Calculated properties

Compound; Symmetry; Method; Elastic Debye temperature [K]
InSc3O6; R3; DFT-PBEsol; 582.2
GeSc2SeS3; Imm2; PET-OMAD-S (machine-learned potential); 383.4